Calculated properties

α-Al2O3 [R-3c], interstitial Mo, charge 0, atom: Al with 6 O at 1.82 to 2.04 Å, 4.7 Å from the defect by r2SCAN → Al Bader charge q (ground state) 2.50 e, Bader charge difference Δq of Al (defective minus pristine crystal) -0.01 e
wurtzite AlN [P63mc, hexagonal], S–N complex (S_N–N_i), q = 0 by r2SCAN → average Bader charge of 2 Al atoms 3.1 Å from the defect center 2.40 e, average Bader charge of 2 N atoms 3.2 Å from the defect center -2.39 e, Bader effective charge of an individual N atom at a distance of 3.3 Å from the defect center -2.39 e, Bader effective charge of an individual Al atom at a distance of 3.4 Å from the defect center 2.42 e, average Bader charge of 2 N atoms 3.9 Å from the defect center -2.38 e, Bader effective charge of an individual N atom at a distance of 4.4 Å from the defect center -2.43 e